{"compound": "wurtzite aluminium nitride", "system": "Ga(Al)-v(Al) associate, charge 0, spin 3/2, about Cs symmetry, nucleus: N with 3 Al at 1.86 to 1.88 Å, with the most spin, mean of 2 alike", "method": "r²SCAN on HSE06 geometries", "quadrupole coupling eQVzz/h of ¹⁴N [MHz]": 4.55, "net spin on the atom (in its Voronoi cell) [electrons]": 0.687}